Calculated properties

optB88-vdW//r2SCAN+rVV10 gives the reaction RuCp2 → C10H9Ru* + H* (by C-H scission, on the surface's metal atoms; RuCp2 = bis(cyclopentadienyl)ruthenium) on (2×2) oxygen-covered Ru(0001) surface (¼ ML in threefold hcp sites) (1.01 nm² cell) (remark: not checked against measurements) a reaction energy before product desorption, relative to the separated reactants, with the surface annealed of -0.89 eV. r2SCAN+rVV10//rev-vdW-DF2 gives CH3NH(ads) → CH2NH(ads) + H(ads) on Al-terminated θ-phase CuAl2(001) (remark: not checked against measurements) an energy of reaction with all species adsorbed separately of 0.14 eV. r2SCAN+rVV10//rev-vdW-DF2 gives the reaction HI* + Cl* → HCl* + I* on Rh(111) (remark: not checked against measurements; the slab's lower magnetic state isn't used) an energy of reaction with all species adsorbed separately of -0.53 eV. RPBE//rev-vdW-DF2 gives scission of surface-bound Mo(C6H6)2 into surface-bound Mo(C6H6) and C6H6 on Mo(321) (remark: this method puts whole depositions too far uphill) an energy of reaction with all species adsorbed separately of -1.19 eV. RPBE//r2SCAN+rVV10 gives the etch step *AlF3 + *O + HF(g) + HF(g) → *AlF3-F + *O-H + HF(g) (HF splitting its H-F bond over AlF3 and O, with a second HF as the proton's relay) on fluorinated α-Al2O3(1-102), with 8.2 terminal F and 8.2 bridging F per nm² (1.22 nm² cell) (remark: not checked against measurements; the surface is metastable, as it has a lower form) an E_rxn, isolated reactants to isolated products of -0.78 eV. RPBE//rev-vdW-DF2 predicts that the reaction Al(N(CH3)2)3I* → Al(N(CH3)2)3* + I* on Al-terminated γ-TiAl(110) (remark: this method puts whole depositions too far uphill) has an energy of reaction with all species adsorbed separately of -0.33 eV. rev-vdW-DF2//r2SCAN+rVV10 predicts that the etch step (*N)3Si(NH2) + HF(g) + NH3(g) → (*N)3SiF + NH3(g) + NH3(g) (HF replacing NH2, with NH3 as the proton's relay) on amorphous Si3N4 slab bearing 4.3 NH2 and 4.3 NH per square nanometer of surface (at the Si that starts bonded to N at 1.72, N at 1.75, N at 1.77 and N at 1.77 Å, whose 1.72 Å bond breaks, 1.16 nm² cell) (remark: not checked against measurements; its edge-sharing tetrahedra may be unusually reactive; one patch of a glass that a learned potential made; one site of one small amorphous model; the surface is metastable, as it has a lower form) has an E(separated products) − E(separated reactants) of -0.98 eV, an adsorbed product complex energy with respect to the isolated reactants of -1.60 eV and an energy to remove the two co-adsorbed product molecules to the gas phase of 0.62 eV. r2SCAN+rVV10 predicts that the reaction OH* + aniline → NHPh* + H2O on amorphous InGaZnO4 with 6.9 OH per nm² (1.16 nm² cell) (remark: not checked against measurements; one patch of a glass that a learned potential made; other bonds change too; the slab has a lower form) has a ΔE, separated reactants → separated products of 0.25 eV and a byproduct desorption energy, E_des of 1.10 eV. r2SCAN+rVV10//rev-vdW-DF2 gives dissociation of adsorbed CH3OH into adsorbed CH3O and an adsorbed H atom on Si-terminated IrSi(011) (axes b < a < c) (remark: not checked against measurements) an energy of reaction with all species adsorbed separately of -0.89 eV. RPBE//r2SCAN+rVV10 gives the reaction O-Hf(NEtMe)3* + O3 → O-Hf(NEtMe)2(NMeCHMe-OOOH)* (oxidant's insertion; following O-H* + Hf(NEtMe)4 → O-Hf(NEtMe)3* + HNEtMe; the grafted Hf is bonded to one O and one OH of the surface) on silanol-terminated SiO2(101) in the α-cristobalite structure, α_OH = 4.9 OH/nm² (single silanols only) (1.63 nm² cell) (remark: not checked against measurements) a reaction energy with the separated reactants as the zero of energy, to the product of -1.44 eV. rev-vdW-DF2 predicts that the SiF3N(CH3)2* → N(CH3)2* + SiF3* reaction on nickel-terminated δ-Ni2Si(100) (axes b < a < c) (remark: not checked against measurements) has an energy of reaction with all species adsorbed separately of -0.13 eV. rev-vdW-DF2 gives the reaction CH3CH2CH2CH* → CH3CH2CH2C* + H* on Ru/Si-terminated CsCl-type RuSi(110) (remark: not checked against measurements) an energy of reaction with all species adsorbed separately of -0.12 eV. RPBE//rev-vdW-DF2 predicts that the reaction CH3CCH2* → CH2CCH2* + H* on Si-terminated tetragonal WSi2(112) (remark: not checked against measurements) has an energy of reaction with all species adsorbed separately of 0.20 eV. rev-vdW-DF2//r2SCAN+rVV10 predicts that the reaction MoF5* + H2 → MoHF4* + HF on NH2/NH3-terminated AlN(0001) (75%/25% of top-layer Al sites) after N-H* + MoF6 → N-MoF5* + HF (1.00 nm² cell) (remark: not checked against measurements; the adsorbed by-product has given its proton to another atom; the polar slab has an unscreened field; the precursor's own reaction is doubtful; the reference surface relaxed to a lower form) has a reaction energy before product desorption, relative to the separated reactants of 0.79 eV and a byproduct desorption energy, E_des of 0.23 eV. r2SCAN+rVV10 gives the reaction Mg(C5H5)2(g) + NH2* → NH(MgC5H5)* + C5H6(g) (exchange with a surface group; the two bonds swap partners) at a surface Ga atom on In0.25Ga0.75N(0001) surface with spectator H adatoms away from the reaction site (H on three top atoms in four, a neighbouring Ga bears H, 1.11 nm² cell) (remark: not checked against measurements; one random arrangement of the alloy) an energy of reaction between isolated reactants and isolated products of 0.11 eV, a product-complex energy relative to the separated reactants (products adsorbed, not yet desorbed) of -0.85 eV and an E_des (product) of 0.96 eV. r2SCAN+rVV10 gives the reaction Si-H + H2S → Si-SH + H2 of one molecule with one Si-H bond in a-SiN:H with 20 at.% H (Si44N62H26 model) (mean over 3 typical bonds) (remark: this method missed its lab check on reaction energies; the glass is a bond-switching model) a reaction energy (relative to the gas-phase molecule and pristine glass, by-product in the gas phase, negative if exothermic) of -0.05 eV.